Simulation summary

formula & symmetry & case & functional & result \\
\hline
La2MgRu3 & P63/mmc & no spin & r2SCAN & cell volume per atom 20 Å³ per atom \\
Lu$_2$ZrO$_4$(SeO$_4$) & I-4, no. 82 & - & r2SCAN & calculated energy band gap 3.4 eV \\
Na2CrMoO4 & P2/m & - & r2SCAN+U & maximum local magnetic moment 2.47 μB; magnetisation μ$_{0M}$ 0.00 T; energy of the lowest non-ferromagnetic order relative to the ferromagnetic state -86.2 meV per magnetic atom \\
Cs$_4$CuO$_4$ & P4$_2$/nmc, no. 137 & - & r2SCAN & net magnetic moment μ 0.3 μB per atom \\